Simulation summary

DFT-r2SCAN predicts that a Nb atom occupying a Mo lattice site (Nb_Mo) in Mo3Si (space group Pm-3n) has a Bader charge of Nb of 0.80 e, a magnetic moment of Nb of 0 μB, a relaxation volume of 2.2 Å³, a shortest Nb-Mo distance of 2.46 Å and a shortest Nb-Si distance of 2.75 Å.
r²SCAN+rVV10 predicts that cleavage on the (0001) plane of Bi2Se3 (space group R-3m) (tetradymite structure, cut between atomic planes 2.80 Å apart, with Se outermost on both sides) has a traction (at a rigid opening of 1.4 Å) of 1.00 GPa, a traction (at a rigid opening of 1.9 Å) of 0.72 GPa, a traction (at a rigid opening of 2.6 Å) of 0.42 GPa and a traction (at a rigid opening of 3.6 Å) of 0.20 GPa.
DFT-r2SCAN gives nickel interstitial in amorphous Zr2Al2O7 (q = 0, cell-to-cell mean) (remark: a learned potential made the glass; charge or spin leaves the guest in some cells) a Bader charge of Ni (at the start of migration) of 0.49 e, a net spin moment (at the start of migration) of 1 μB, a distance from Ni to its nearest atom (at the start of migration) of 1.93 Å and a strain energy of the glass (at the start of migration) of 1.41 eV.
rev-vdW-DF2 predicts that cyclo-CH2CH2CH2CH2CH2CH2/RuAl(110) (Al/Ru termination) (remark: this method missed its lab check) has an adsorption energy (negative if bound) of -0.75 eV and a formation energy (against CH4(g) and H2(g)) of 3.06 eV.
DD-r²SCAN predicts that a N atom occupying an O lattice site (N_O) in monoclinic ZrO2 (space group P21/c) (at the O site with 3 Zr neighbors (average distance 2.09 Å), spin moment 1 μB in the +4 charge state and 0 μB in the +3 charge state, with the +4 charge state in a metastable structure) (remark: it has rearranged away from the named sites; one charge is never the lowest (negative U); the spin is unsure; such barriers missed their lab check, and real ones can be far lower) has a classical capture barrier from the configuration-coordinate curves (electron capture at charge +4) of 2.01 eV and a Marcus capture barrier (electron capture at charge +4) of 1.46 eV.
B3LYP-D4/C-PCM gives the second transition state in the aqueous cleavage of the Si-C bond of Si(OH)2F-CH2SiH3 (a cluster model of SiC or SiCO) by water (helped by NH3) (3 further explicit waters, etchant at 1 mol/L, associative path; at this point: Si-C breaks and H transfer) a Si-C distance (bond to the leaving group) of 2.809 Å and a magnitude of the imaginary frequency of 301 cm-1.
B2GP-PLYP-D3(BJ)//ωB97X-D3(BJ) gives the gas-phase dissociative ionization e⁻ + Ti(OMe)3(OSiMe3) → Ti(OMe)2(OSiMe3) + OCH3⁺ (rearranged) + 2 e⁻ (remark: not checked against measurements) a thermochemical threshold energy at 0 K of 11.38 eV.
HISS predicts that interstitial O near the interface of amorphous HfO2 on amorphous SiO2 (5.3 Å into the amorphous HfO2 from interface 1, bonded to 2 O at charge +2, bonded to 3 Hf at charge -2) (remark: one site in one model; a metastable level in HSE06; the defect moves or rebonds away from this site; not converged with the cell's size; the same calculation in HSE06 missed its lab check) has a transition level above valence band of amorphous HfO2 (+1/0) of 1.41 eV and a transition level above valence band of amorphous HfO2 (0/-1) of 2.94 eV.
r²SCAN with HSE06 band edges predicts that a Gd atom occupying a Mg lattice site (Gd_Mg) in ordered Mg0.25Zn0.75Se (space group P-43m) (atomically ordered alloy, each species in equilibrium with its pure elemental phase) (remark: the guest's 4f shell is frozen; not checked against measurements) has a formation energy with Fermi level in mid gap of -0.78 eV and a most stable charge with Fermi level in mid gap of 1 e.
ωB97M-V/SMD//B3LYP-D4 gives Si–N bond rupture upon NH3 attack on the silicon nitride model compound Si(NH2)3-NH2 in aqueous media (extra explicit waters: 3, etchant: 1 M, mechanism: associative) (remark: this method missed its lab check) a Gibbs energy of the reactant complex relative to the separated reactants (25 °C) of 19.3 kJ/mol, a Gibbs energy of the first transition state relative to the separated reactants (Si-N forms, 25 °C) of 58.4 kJ/mol, a Gibbs energy of the first intermediate relative to the separated reactants (adduct, 25 °C) of 58.0 kJ/mol, a Gibbs energy of the second transition state relative to the separated reactants (H transfer, 25 °C) of 69.0 kJ/mol, a Gibbs energy of the second intermediate relative to the separated reactants (adduct, 25 °C) of 61.9 kJ/mol and a Gibbs energy of the third transition state relative to the separated reactants (H transfer, 25 °C) of 71.8 kJ/mol.
r²SCAN-D4//ωB97X-D3(BJ) gives the gas-phase dissociative ionization e⁻ + TeCl(NEt2) → TeCl⁺ + NEt2 + 2 e⁻ (remark: not checked against measurements) a thermochemical threshold energy at 0 K of 10.56 eV.
r²SCAN on r²SCAN+rVV10 geometries gives a surface O atom (bonded to H and Al, and to Si of the adsorbate; donating an H bond to O; 0.1 Å below the adsorbate-free surface's top heavy atom) beside reacted SiMe3Cl (split into C3H9Si (on O) and Cl (on Al)) on hydroxylated α-Al2O3(0001) surface with 5.1 terminal and 5.1 bridging OH groups per nm² (0.73 nm⁻² coverage) (remark: other products may be lower) a Bader charge of O (ground state) of -1.53 e and a Bader charge of O (with the core hole, counting its charge) of -0.94 e.